First-principles data

compound & space group & functional & remark & net spin moment [Bohr magnetons per atom] \\
\hline
BaUO$_4$ (barium uranium oxide) & R-3m, rhombohedral & r²SCAN+rVV10 & - & 0.0 \\
Ba2AgGe2 & Cmcm & DFT-PBE & - & 0.0 \\
Y$_2$Cu$_{10}$Sb$_2$H & P-4m2, tetragonal & DFT-r2SCAN & - & 0.0 \\
Sm5Pd2Sb & I4/mcm & DFT-r2SCAN & 4f moments left out & 0.0 \\
NaNbN$_2$ (sodium niobium nitride) & R-3m, rhombohedral & DFT-r2SCAN & - & 0.0 \\
TlCdCl3 & Pnma & r²SCAN+rVV10 & - & 0.0 \\
CaThSi$_2$ (calcium thorium silicide) & Pmmn, orthorhombic & r²SCAN+rVV10 & - & 0.0 \\
Ti4Sn2C3 & R-3m & DFT-r2SCAN & - & 0.0 \\
CsCuSc2O4 & P-6m2 & r²SCAN+rVV10 & - & 0.0 \\
Li-Hg compound LiHg$_3$ & P6$_3$/mmc, hexagonal & DFT-r2SCAN & - & 0.0 \\
CaSiF6 & R-3, #148 & HSE06+D3 & - & 0.0 \\
Pb$_3$Br$_2$F$_4$ & I4/mmm, tetragonal & r²SCAN+rVV10 & - & 0.0 \\